Simulation summary

| Formula | Symmetry | System | Theory | Remark | Surface formation energy [J/m²] |
|---|---|---|---|---|---|
| CrB-type GaLa | - | (100) face, thickness t = 8.9 Å | rev-vdW-DF2 | doubtful: it includes the strain energy of another functional's geometry | 1.11 |
| NiAs-type BaO | - | (11-20) face, thickness t = 11.2 Å | MACE-MPA-0 (machine-learned potential) | - | 0.53 |
| MgNbRuAl | F-43m | (110) surface, 17.7 Å film | r2SCAN+rVV10 | doubtful: it includes the strain energy of another functional's geometry | 2.26 |
| Co2LaP2 | P4/nmm, no. 129 | (100) face, thickness t = 6.0 Å | DFT (PBEsol) | - | 1.48 |
| Cu2MgSe3SiTe | Cm, no. 8 | (010) face, thickness t = 12.2 Å | PET-OMat-S (machine-learned potential) | - | 0.44 |
| Sr5Ca2 | C2/c | (001) surface, 15.9 Å film | r2SCAN meta-GGA | doubtful: it includes the strain energy of another functional's geometry | 0.50 |
| Ag2In3 | P4/mbm, no. 127 | (100) face, thickness t = 7.5 Å | DFT (PBEsol) | - | 0.59 |
| TiVAl2 | I4/mmm | (100) surface, 9.6 Å film | r2SCAN meta-GGA | - | 1.93 |
| CoIrTa | P63/mmc, no. 194 | (10-10) face, thickness t = 3.7 Å | N12 | - | 2.72 |
| In3Ni2 | P-3m1, no. 164 | (11-20) face, thickness t = 6.5 Å | r2SCAN+rVV10 | doubtful: it includes the strain energy of another functional's geometry | 1.31 |
| MoTi | Pmmn, no. 59 | (010) face, thickness t = 4.7 Å | r2SCAN meta-GGA | - | 2.60 |
| CdS | P42/mnm | (100) surface, 10.6 Å film | r2SCAN meta-GGA | - | 0.31 |